Compound; Space group; System; measured; Theory; Remark; Result
niobium dioxide bromide; P4mm, tetragonal; -; -; r²SCAN+D4; -; "density 4.02 g/cm³; energy above competing phases 41 meV/atom"
GaMo2C MAX phase; P6_3/mmc, hexagonal; (10-10) surface plane; -; PET-MAD, on a structure that it relaxed and DFT didn't; -; adsorption energy of C by a learned potential, which relaxed the structure 2.02 eV
cotunnite-type CaH2; Pnma; (001) surface; -; r²SCAN+rVV10; -; surface energy 0.81 J/m2
La2B12H; I4/mmm, tetragonal; spin polarization neglected; -; r²SCAN; -; "density 4.63 g/cm³; cohesive energy 6.12 eV/atom; states at Fermi level 0.104 per eV per atom"
+1.5%-strained NC–Si(O)–O–Si–F dimer structure; -; -; -; VASP (PBE, half hole); -; "N 1s shift -1.01 eV; Si 2p shift of the right atom 1.78 eV"
ScAu2; I4/mmm; (112) surface; -; r²SCAN+rVV10; -; surface energy 1.67 J/m2
ZnSe, doped with 10^15.9 cm⁻³ Li, grown at 500 °C with anion share 1; -; -; -; our DFT code (r²SCAN); an upper limit; log10 of the compensating charge per cm³ 12
YCu4Al; Cmmm; -; -; r²SCAN; -; formation energy -0.33 eV/atom
GaIrCa2C6; R3m, rhombohedral; -; -; r²SCAN; -; "density 5.00 g/cm³; energy above competing phases -27 meV/atom; cohesive energy 6.28 eV/atom; states at Fermi level 0.30 per eV per atom"
ditantalum boride; I4/mcm, tetragonal; -; band gap 0 eV (C16 (Al2Cu type), a metal, no gap); r²SCAN; -; theoretical band gap 0.00 eV
1T-hafnium(IV) telluride; -; -; -; r²SCAN+D4; -; theoretical band gap 0.00 eV
La2KH2S2; R-3m, rhombohedral; -; -; r²SCAN; -; formation energy -1.55 eV/atom
Re3Au2Se6; C2/c, monoclinic; -; -; HSE06; -; theoretical band gap 1.19 eV
PbScRa; I4/mmm, tetragonal; -; -; r²SCAN+rVV10; -; volume 36.5 Å³/atom
cubic lithium cesium molybdate; -; -; -; r²SCAN; -; "density 3.19 g/cm³; energy above competing phases 75 meV/atom; cohesive energy 5.00 eV/atom"
NaAg2TaS4; I-42m; (001) surface; -; r²SCAN+rVV10; -; "semilocal ionisation energy 6.37 eV; semilocal electron affinity 4.31 eV"
Al4NiCaSi2; P-3m1, trigonal; (0001) surface plane, spin polarization neglected; -; r²SCAN; -; surface energy 1.16 J/m2
ZrScTe4; P2/m, monoclinic; (001) surface plane; -; PBE; -; work function 5.42 eV
Nb8Ba3O13; I4/mmm, tetragonal; compare: mixture; -; LDA against the same mixture; -; energy in LDA above the mixture of its competing phases 36 meV per atom
Zr2CCl2; R-3m, rhombohedral; -; -; vdW-DF3-opt2; -; magnetic moment 0.00 μB/atom
RhZrP; Pnma, orthorhombic; -; -; r²SCAN; -; theoretical band gap 0.00 eV
Hf2CH; P3m1, trigonal; -; -; BEEF-vdW; -; "density 12.11 g/cm³; states at Fermi level 0.47 per eV per atom"
ThCu2Tl2Se4; C2/m, monoclinic; -; -; r²SCAN+rVV10; -; formation energy -0.92 eV/atom
PdRuY2; Fm-3m, cubic; -; -; PBE; -; formation energy -0.61 eV/atom
Cu4PdLa; Cmmm, orthorhombic; -; -; r²SCAN; -; volume 15.9 Å³/atom
Ni5Mn; P2/m, monoclinic; -; -; r²SCAN; -; volume 11.1 Å³/atom
Si(O)–O–Si dimer terminated by H2N (left) and CN (right) under +0.5% strain; -; -; -; Quantum ESPRESSO (PBE, equivalent core); -; "O 1s shift -0.52 eV; Si 2p shift of the left atom 1.93 eV"
Ca in Al14Ga22N36; -; -; -; VASP (HSE06 on PBE+U geometries); -; "level above the valence edge 0.9727 eV; barrier to hole capture 0.112 eV; DLTS peak temperature 438 K; luminescence energy 2.59 eV"
T2-Al2MgC2; -; -; -; r²SCAN; -; magnetic moment 0.00 μB/atom
SnPt2Cs; R-3m, rhombohedral; (0001) surface plane, different surface termination; -; PBE; -; surface energy 0.42 J/m2
Mo6SnS8; R-3, rhombohedral; (11-20) surface plane; -; r²SCAN; -; work function 5.34 eV
MgScAlO4; P2/m; -; -; PBE; -; magnetic moment 0.00 μB/atom